Computed values

Ag at the symmetric tilt GB in hcp Ru with boundary plane (10-11) and tilt axis [1-210], boundary loaded with 1.52 solute atoms per nm² by r2SCAN meta-GGA (remark: this method missed its lab check) => minimum segregation energy over all sites, relative to the most stable bulk Ru site (negative if bound) -0.32 eV